α-cristobalite SiO2(101) with 4.9 single silanols per nm², band of the Si-O stretch of O bonded to Hf and Si (mixed with the Hf-O stretch of O bonded to Hf and Si; one mode per cell) at the reacting site after the step Hf-O-H* + ZnEt2 → Hf-O-ZnEt* + C2H6 (earlier: HfCl4 binds at O-H and loses Cl as HCl, then H2O replaces the grafted group's Cl with OH, releasing HCl (three times)), 1.6 nm² cell by rev-vdW-DF2 (remark: not checked against measurements; the product may have lower forms) -> per-cell infrared absorption intensity for light polarized normal to the surface 220 km/mol